First-principles data

At the scalar-relativistic r2SCAN level, an isolated pair of neutral Rb and Lu atoms (lowest electronic state found) shows a splitting between the two lowest-energy electron configurations found (R = 1.1 Å) of 0.61 eV, a splitting between the two lowest-energy electron configurations found (R = 1.2 Å) of 0.63 eV, a splitting between the two lowest-energy electron configurations found (R = 1.3 Å) of 0.59 eV, a splitting between the two lowest-energy electron configurations found (R = 1.4 Å) of 0.44 eV, a splitting between the two lowest-energy electron configurations found (R = 1.5 Å) of 0.16 eV and a splitting between the two lowest-energy electron configurations found (R = 1.6 Å) of 0.01 eV. According to scalar-relativistic r2SCAN, the strontium–rhodium neutral-atom pair in isolation (lowest-energy electronic state found) has a splitting between the two lowest-energy electron configurations found (R = 0.7 Å) of 0.75 eV, a splitting between the two lowest-energy electron configurations found (R = 2 Å) of 0.99 eV and a splitting between the two lowest-energy electron configurations found (R = 2.2 Å) of 0.07 eV. According to scalar-relativistic r2SCAN, an isolated neutral Hf–Hf atom pair (lowest-energy electronic state found) has a splitting between the two lowest-energy electron configurations found (R = 0.4 Å) of 0.79 eV, a splitting between the two lowest-energy electron configurations found (R = 0.45 Å) of 0.06 eV, a splitting between the two lowest-energy electron configurations found (R = 0.8 Å) of 0.49 eV, a splitting between the two lowest-energy electron configurations found (R = 0.9 Å) of 0.90 eV, a splitting between the two lowest-energy electron configurations found (R = 1 Å) of 0.90 eV and a splitting between the two lowest-energy electron configurations found (R = 1.1 Å) of 0.93 eV. At the scalar-relativistic r2SCAN level, the silicon–iron neutral-atom pair in isolation (lowest-energy electronic state found) shows a splitting between the two lowest-energy electron configurations found (R = 0.25 Å) of 0.34 eV, a splitting between the two lowest-energy electron configurations found (R = 0.5 Å) of 0.70 eV, a splitting between the two lowest-energy electron configurations found (R = 0.7 Å) of 0.96 eV, a splitting between the two lowest-energy electron configurations found (R = 0.8 Å) of 0.48 eV, a splitting between the two lowest-energy electron configurations found (R = 0.9 Å) of 0.15 eV and a splitting between the two lowest-energy electron configurations found (R = 1 Å) of 0.71 eV.